Simulation summary

crystal, space group, system, theory, remark, result
vacancy-ordered double perovskite Rb2TeBr6, Fm-3m, -, PBE+D3(BJ), doubtful: it includes the strain energy of another functional's geometry, E_f -1.29 eV/atom
InGaBAs3, P3m1, -, GGA-PBEsol, -, unit-cell edge length a 3.890 Å; c-axis lattice parameter 9.763 Å
ordered In0.5Ga0.5N, P3m1, "(11-20)-oriented surface, t_film = 10.1 Å", AM05, doubtful: it includes the strain energy of another functional's geometry, specific surface energy 1.25 J m-2
Hg4Zn4SeS3Te4, Pm, -, Stillinger-Weber (force field), -, bulk elastic modulus 68 GPa